First-principles data

Cd4GeSe6 (Cc) was studied in the study of doping limits (r²SCAN+rVV10, against HSE06's band edges), where its n-type Fermi-level limit below E_C equals -0.23 eV and its p-type doping limit above the VBM equals 0.39 eV.

rhombohedral HfZrC2 (10-14) (R-3m) was studied in RPBE (remark: on (10−14), with the saddle 0.03 eV below the gas), where its DFT-RPBE H2O dissociation barrier starting from the gas-phase molecule equals 0.00 eV.